DFT results

[DD-PBE0 on HSE06 geometries] monoclinic ZrO2, point defect Mo_Zr, charge +1, spin 1/2, about C1 symmetry, nucleus: O with 1 Mo at 1.93 Å and 2 Zr at 2.15 to 2.24 Å, 1.93 Å from the atom with the most spin: isotropic ¹⁷O hyperfine coupling a = 0.38 MHz, axial ¹⁷O hyperfine coupling b (A∥ = a + 2b) = -6.53 MHz, quadrupole coupling eQVzz/h of ¹⁷O = -3.05 MHz, net spin on the atom (in its Voronoi cell) = 0.031 electrons
[RPBE] WSi2 (C11b), (114)[1-10] symmetric tilt GB, Co on W site, Γ = 1/0.82 atoms/nm² (remark: not checked against measurements): segregation energy from a substitutional site in bulk WSi2 (negative if bound) (most stable site) = -1.68 eV
[r²SCAN molecular dynamics] initially bare amorphous InGaZnO4, then modified (added HBr: 3.4 per nm²), recoil ejection of Br from the surface, kick along the outward normal to the Br atom, which has 1 Br-In bond to the surface and is outermost, 1.16 nm² cell at 0 K (remark: not checked against measurements; the fragment may still share charge with the slab where its flight was stopped; a learned potential made the glass): threshold recoil energy = 4.48 eV, ratio of the threshold recoil energy to the frozen-atom removal energy = 1.19
[r²SCAN+rVV10//rev-vdW-DF2] elementary step Al(CH3)3* ⟶ Al(CH3)2* + CH3* on Al3Ti(110) (Al termination) precovered with 3.6 N(CH3)2/nm², slab area 1.4 × 10⁻¹⁴ cm² per cell (remark: this method puts whole depositions too far uphill; an adsorbed state may be short-lived; it may split as it lands; the layer rearranges into a higher form than its reference, and a lower one may exist): reaction energy (each species adsorbed separately) = -0.26 eV
[r²SCAN-D4//ωB97X-D3(BJ)] the gas-phase ion-pair formation e⁻ + MoO2(NH2)(iPr-amd) → MoO2(NH2)⁻ + iPr-amd⁺ (rearranged) + e⁻, iPr-amd: N,N'-diisopropylacetamidinato (remark: not checked against measurements): thermochemical threshold energy at 0 K = 8.03 eV
[HSE06 on r²SCAN geometries] amorphous 1:1:4 indium-gallium-zinc oxide, O atom (bonded to 1 In and 3 Zn; to 1 In and 2 Zn without the defect; 3.99 Å from the defect) at interstitial H (charge +1; as a hydroxyl; nearest metals Zn at 2.4 Å, Zn at 2.5 Å, Zn at 2.5 Å, Zn at 2.7 Å and In at 3.2 Å) (remark: such values missed their lab check; a learned potential made the glass): quadrupole coupling C_Q of ¹⁷O = 1.59 MHz
[transition-state theory on r²SCAN+rVV10 with PBEsol's prefactor] one Ta adatom at the A step of Rh(111), the step with a square microfacet (remark: this method missed its lab check on barriers; the adatom is metastable, as it's lower once it enters or rearranges the surface; the slab's magnetism may be an artefact; the prefactor is assumed, and may be tenfold off): rate per path of descending the step by exchange (25 °C) = 1.8e+08 s⁻¹, rate per path of descending the step by exchange (100 °C) = 1.2e+09 s⁻¹, rate per path of descending the step by exchange (250 °C) = 1e+10 s⁻¹, rate per path of descending the step by exchange (400 °C) = 3.5e+10 s⁻¹
[DFT-HSE06] rutile SnO2 (P42/mnm, #136), nearest-neighbor Zn_Sn–Nb_Sn pair, lowest-energy structure taken separately for each charge (remark: not checked against measurements): transition level above valence band (+1/0) = 0.43 eV, pressure coefficient of the transition level's height above the valence band (+1/0) = -6 meV/GPa, pressure coefficient of the transition level's depth below the conduction band (+1/0) = 61 meV/GPa
[DFT-r2SCAN] Y-substituted polar orthorhombic Hf0.75Zr0.25O2 with Y on 12.5% of cation sites and 3.12% of the O sites vacant to compensate it, unstressed, one Hf21Zr7Y4O62 SQS, uniform polarization inversion, SA-type oxygen displacement across the cation planes, Pbcm structure on the path (remark: not checked against measurements): switching barrier = 182.8 meV per formula unit, energy of the reversed state relative to the start, with the dopants left in place = 20.8 meV per formula unit, spontaneous polarization (half the charge switched along c) = 70.6 μC/cm²
[transition-state theory on r²SCAN+rVV10] amorphous Si3N4 with 4.3 NH2 and 4.3 NH per nm², etch step (*N)SiF3 + HF(g) + HF(g) → *NH + HF(g) + SiF4(g) (HF breaking the last Si-N back bond, with a second HF as the proton's relay; once the site has reacted with 2 HF), Si site with initial d(Si–F) = 1.58, 1.58, 1.58 Å and d(Si–N) = 1.67 Å, 1.16 nm² supercell (remark: this method missed its lab check on barriers; a higher saddle may lie on the way; its edge-sharing tetrahedra may be unusually reactive; one patch of a glass that a learned potential made; one site of one small amorphous model; the products lie above the transition state; the surface is metastable, as it has a lower form): log10 of the rate constant of crossing the barrier in s⁻¹ (from the adsorbed state, 25 °C) = -11.0, log10 of the rate constant of crossing the barrier in s⁻¹ (from the adsorbed state, 250 °C) = -1.2, log10 of the rate constant of crossing the barrier in s⁻¹ (from the adsorbed state, 600 °C) = 4.0
[rev-vdW-DF2//r²SCAN+rVV10] single-silanol-terminated (101) surface of α-cristobalite SiO2 with a hydroxyl density of 4.9 nm⁻², etch step (*CH2)2(*O)SiF + H2O(g) → (*CH2)2SiF(OH) + *OH (H2O breaking the Si-O back bond; CH2 in place of two of the site's O neighbours), simulation box with 1.63 nm² in-plane area (remark: r2SCAN+rVV10 missed its lab check on barriers): activation barrier (from the adsorbed state) = 1.76 eV, transition-state energy (relative to the separated reactants) = 1.11 eV, reverse barrier = 0.79 eV
[TASK] As vacancy near the Al2O3/cation-terminated In0.5Ga0.5As(001) interface, at 4.9 Å into In0.5Ga0.5As off interface 1, the cation-terminated In0.5Ga0.5As (001) upper face bordering Al2O3, with bonds to 2 Ga and 2 In (remark: one site in one model; includes a wider rearrangement of the stack; the same calculation in HSE06 missed its lab check): transition level above valence band of In0.5Ga0.5As (+1/-1) = 0.57 eV
[RPBE//rev-vdW-DF2] Mo(CH2CHCHCH2)3* → Mo(CH2CHCHCH2)2(CH2CHCHCH)* + H* on Mo(110) precovered with 9.1 NH/nm², slab area 1.75 × 10⁻¹⁴ cm² per cell (remark: an adsorbed state may be short-lived; the layer has a lower arrangement that the search missed; the barrier may be too low, as DFT didn't follow the whole path; the reactant is unbound in this method, so this means little): activation barrier from the adsorbed reactant = 1.28 eV
[LAK + Landauer transport] Zn substituting for Ni at the Σ9 (221)[1-10] symmetric tilt grain boundary in CsCl-type NiAl, 4.06 solute atoms per nm² (remark: the same calculation in r2SCAN missed its lab check on pure metals' clean boundaries; a lower structure may exist; may not be converged): specific resistance added to the clean boundary's = -0.12 fΩ m², specific resistance = 1.06 fΩ m², mean electron reflection probability = 52.8 %, Landauer conductance per area = 0.4995 ×10¹⁵ S/m²
[r²SCAN+rVV10 + transition-state theory with a kT/h prefactor] dangling bond of Si3≡Si• type near the Si(001)/SiO2 interface (model 3), 0.8 Å into the Si from interface 2, total charge 0, reaction: Si• + HF → Si-F + H (remark: one path at one site in one model; the released atom ends up bonded, not free; the products have a lower arrangement; not checked against measurements): log10 of the zero-point-corrected reverse rate per second (at 125 °C) = -3.7, log10 of the zero-point-corrected reverse rate per second (at 400 °C) = 3.3
[ωB97X-D3(BJ)] the gas-phase oxidative addition Pt(CH3)2(cod) + Cl2 → Pt(CH3)2(cod)Cl2, cod: 1,5-cyclooctadiene (remark: a species has a lower, rearranged form; a species has a lower isomer): Cl-Cl distance (broken bond, in the product) = 3.24 Å, Cl-Cl Mayer bond order (broken bond, in the product) = 0.00, Pt-Cl distance (shorter new bond in the product) = 2.31 Å, Pt-Cl Mayer bond order (shorter new bond in the product) = 0.86, Pt-Cl distance (longer new bond in the product) = 2.44 Å, Pt-Cl Mayer bond order (longer new bond in the product) = 0.67